DFT results

r2SCAN+rVV10 gives Cs$_2$S (P6$_3$/mmc, #194) a max. Brillouin FOM (n⁷p²/ρv) of 344.1 10⁻⁹ m² s/kg, a mean refractive index change per unit pressure of 28.45 10⁻³ per GPa, a maximum stress-optic coefficient of 8 per TPa and a maximum acousto-optic figure of merit M$_2$ for longitudinal waves of 25.13 10⁻¹⁵ s³/kg.

r2SCAN+rVV10 gives KSrRhH$_6$ (F-43m, #216) a max. Brillouin FOM (n⁷p²/ρv) of 111 10⁻⁹ m² s/kg, a mean refractive index change per unit pressure of 12.45 10⁻³ per GPa, a maximum stress-optic coefficient of 5.88 per TPa and a maximum acousto-optic figure of merit M$_2$ for longitudinal waves of 5.43 10⁻¹⁵ s³/kg.

r2SCAN+rVV10 predicts that YAgS$_2$ (P-42$_1$m, #113) has a max. Brillouin FOM (n⁷p²/ρv) of 1057 10⁻⁹ m² s/kg, a mean refractive index change per unit pressure of 11.98 10⁻³ per GPa, a maximum stress-optic coefficient of 31.21 per TPa and a maximum acousto-optic figure of merit M$_2$ for longitudinal waves of 17.24 10⁻¹⁵ s³/kg.

r2SCAN+rVV10 predicts that AgPO$_3$ (P2$_1$2$_1$2$_1$, #19) has a max. Brillouin FOM (n⁷p²/ρv) of 780 10⁻⁹ m² s/kg.

r2SCAN+rVV10 predicts that Rb2H2TeSe (C2/m) has a max. Brillouin FOM (n⁷p²/ρv) of 1838.3 10⁻⁹ m² s/kg, a mean refractive index change per unit pressure of 61.69 10⁻³ per GPa, a maximum stress-optic coefficient of 42 per TPa and a maximum acousto-optic figure of merit M$_2$ for longitudinal waves of 177.11 10⁻¹⁵ s³/kg.

r2SCAN+rVV10 predicts that Cs$_3$Ca$_2$Br$_7$ (I4/mmm, #139) has a max. Brillouin FOM (n⁷p²/ρv) of 248 10⁻⁹ m² s/kg, a mean refractive index change per unit pressure of 25.46 10⁻³ per GPa and a maximum acousto-optic figure of merit M$_2$ for longitudinal waves of 18.88 10⁻¹⁵ s³/kg.

r2SCAN+rVV10 gives Cs$_3$CdCl$_5$ (I4/mcm, #140) a max. Brillouin FOM (n⁷p²/ρv) of 209.2 10⁻⁹ m² s/kg, a mean refractive index change per unit pressure of 34.76 10⁻³ per GPa, a maximum stress-optic coefficient of 5.6 per TPa and a maximum acousto-optic figure of merit M$_2$ for longitudinal waves of 22.68 10⁻¹⁵ s³/kg.